DFT results

Ti substituting for Si in Y5Si3 (P63/mcm) (1 in 12) was studied in DFT-r2SCAN, where its substitutional energy equals 3.33 eV.
Within DFT-HSE06, the (010) surface of Ca2PbSnO6 (P21/c) (5.8 Å film) is found to have a computed lowest direct band-gap energy E$_{dir}$ of 2.816 eV.
Within DFT-r2SCAN, Pb replacing B (4-fold site) in magnesium tetraboride (MgB$_{4}$) (No. 62) (1-in-32 replacement) is found to have a substitutional energy of 6.37 eV.
Within DFT (LDA), a neutral Hf-site vacancy in HfAg$_{3}$NaS$_{4}$ (No. 215) (pure-element reservoirs, 36-atom supercell) (remark: doubtful: it includes the strain energy of another functional's geometry) is found to have an E$_{f}$ of 8.33 eV.
Within SCAN+rVV10, a (0 0 1) slab of tetragonal yttrium niobate (No. 88) (13.6 Å thick film) is found to have an electron affinity χ of 3.36 eV.
Within rigid-ion Morse (force field), Mg$_{4}$SiGeO$_{8}$ (No. 216) is found to have an average volume per atom of 10.0 Å3/atom.
Within DFT-HSE06, Ni10Au2InCo3 (Pmmm) is found to have a net spin moment of 0.82 Bohr magnetons per atom.
Within DFT-HSE06, a neutral Mo-site vacancy in copper molybdate (CuMoO$_{4}$) (No. 63) (36-site supercell) (remark: doubtful: the run may have ended in a false, metastable or unconverged electronic or spin state) is found to have a computed widest gap in the density of states around E$_{F}$ of 3.036 eV, a computed E$_{gap}$ (HOMO-LUMO) of 3.036 eV, a total spin moment m$_{s}$ of the cell of 8 μB and a largest local spin magnetic moment μ$_{spin}$ of 0.989 μB.
Within DFT-r2SCAN, InMgSr$_{4}$Ba$_{2}$ (No. 99) is found to have a cell parameter a of 4.232 Å, a unit cell dimension c of 10.74 Å, a crystallographic density D$_{x}$ of 3.298 g/cm³, an avg. NN distance r$_{NN}$ of 3.750 Å, a mean bond length at the Mg site for 8-fold coordination of 3.621 Å and a mean bond length at the In site for 8-fold coordination of 3.622 Å.
Within PET-OMAD-S (machine-learned potential), neutral S on the Se site in Pb$_{7}$S$_{5}$Se$_{2}$ (No. 139) (pure-element reservoirs, 28-atom supercell) is found to have an E$_{f}$ of -0.05 eV.
Experimentally, undoped TiO2 (anatase, I41/amd) has a band gap of 3.25 eV. Within DFT-HSE06, Sb replacing Ti in ramsdellite titanium dioxide (No. 62) (25% Sb doping) is found to have a computed widest gap in the density of states around E$_{F}$ of 3.649 eV and a computed E$_{gap}$ (HOMO-LUMO) of 0.000 eV.
Re replacing Ga (site 2 of 2) in γ-gallium selenide (12.5% Re doping) was studied in r2SCAN+rVV10 (remark: doubtful: the run may have ended in a false, metastable or unconverged electronic or spin state), where its cell parameter a equals 3.770 Å, its unit cell dimension c equals 23.81 Å, its average distance from the impurity site to the 4 nearest atoms equals 2.401 Å and its volumetric strain based on volume per atom equals -0.416 %.
Cd replacing Zn in InZnLa (No. 186) (1-in-8 replacement) was studied in HSEsol, where its density of states N(E) averaged over approximately E$_{F}$ ± 0.4 eV equals 0.181 states/eV per atom.
In the lab, undoped Al2O3 (phase not stated) shows a band gap of 9.0 eV (approximate). Within DFT-HSE06, Pd replacing Al in Rh2O3(II)-type alumina (1-in-16 replacement) is found to have a computed widest gap in the density of states around E$_{F}$ of 2.616 eV, a computed E$_{gap}$ (HOMO-LUMO) of 2.616 eV, a total spin moment m$_{s}$ of the cell of 1 μB and a largest local spin magnetic moment μ$_{spin}$ of 0.593 μB.
Within DFT-r2SCAN, the (110) surface of TlAuI6 (C2/m) (12.9 Å film) is found to have an ionisation energy of 6.24 eV.
Within DFT-PBEsol, Zr replacing Sr in AgPd$_{4}$Sr (No. 216) (1-in-4 replacement) is found to have a substitutional energy of -0.59 eV.
Within SevenNet-0 (machine-learned potential), Ac4Cd4As3PO4 (I4mm) is found to have a Voigt–Reuss–Hill shear modulus of 29.43 GPa, an E$_{VRH}$ of 77.90 GPa, a max. Γ phonon freq. (computed cell) of 491.7 cm-1, an alloy formation enthalpy from the P4/nmm parent compounds AcCdPO and AcCdAsO of 2.895 meV/atom, a Poisson's ratio (Hill) of 0.324 and a v$_{L}$ (polycrystal) of 3.789 km/s.
Within DFT-HSE06, a (0 1 0) slab of In$_{3}$Ir$_{2}$TiZr$_{2}$ (No. 38) (19.3 Å thick film) is found to have a work function Φ of 3.86 eV.
Within SCAN+rVV10, the (001) surface of TaVSi (Pnma) (7.8 Å film) is found to have a density of states N(E) averaged over approximately E$_{F}$ ± 0.2 eV of 0.657 states/eV per atom.
Ga$_{3}$CdZn$_{2}$V (No. 12) was studied in DFT-r2SCAN, where its E$_{f}$ equals -0.05 eV per atom.
Within HISS, a (11-20) film of KCuTe (about 11 Å thick (on the ordered crystal's own axes)) is found to have a computed lowest direct band-gap energy E$_{dir}$ of 2.593 eV.
Within PBEsol+D3(BJ), CdMg$_{5}$SSe$_{5}$ (No. 157) is found to have a m$_{e}$* of 0.18 m_0.
Neutral Sc on the Cu site in CuZrSc$_{4}$ (No. 123) (24-site supercell) was studied in r2SCAN+rVV10, where its density of states N(E) averaged over approximately E$_{F}$ ± 0.4 eV equals 1.372 states/eV per atom.
MnCo2Ga8 (Cmmm) was studied in DFT-PBEsol, where its lowest optical phonon frequency at Γ (imaginary shown as negative) equals 77.62 cm-1.
Within DFT-r2SCAN, Ga$_{3}$Ir$_{2}$La$_{2}$ (No. 12) is found to have a Θ$_{D}$ (elastic) of 232.1 K.
TaCrSr$_{2}$O$_{6}$ (No. 87) was studied in r2SCAN+rVV10 (remark: not the ground state), where its computed widest gap in the density of states around E$_{F}$ equals 1.971 eV and its computed E$_{gap}$ (HOMO-LUMO) equals 1.971 eV.
Ni$_{8}$Ti (No. 139) was studied in SevenNet-0 (machine-learned potential) (remark: without LO-TO splitting), where its highest-frequency Γ mode without LO–TO splitting equals 268 cm-1.
Bi substituting for W (5-fold site) in La2W2O9 (P-1) (1 in 4) was studied in DFT-PBEsol, where its total spin moment m$_{s}$ of the cell equals 1 μB and its largest local spin magnetic moment μ$_{spin}$ equals 0.362 μB.
Within PET-OMat-S+D3(BJ) (machine-learned potential), a sheet of Sn2SSe3 (P-1) (1 layer) is found to have an E$_{f}$ of -0.33 eV per atom.
Within DFT-PBEsol, Pb$_{5}$Sn$_{3}$Ru (No. 38) is found to have an aggregate shear-wave velocity V$_{S}$ of 1.124 km/s and a Θ$_{D}$ (elastic) of 126.7 K.
Within DFT-HSE06, a (11$\bar{2}$0) slab of Pb$_{2}$NaRbAs$_{2}$ (No. 156) (8.5 Å thick film) is found to have a computed lowest direct band-gap energy E$_{dir}$ of 0.728 eV.
Within TM, the neutral F self-interstitial in PdRb$_{2}$F$_{5}$ (No. 123) (pure-element reservoirs, 32-atom supercell) (remark: doubtful: it includes the strain energy of another functional's geometry) is found to have an E$_{f}$ of -1.28 eV.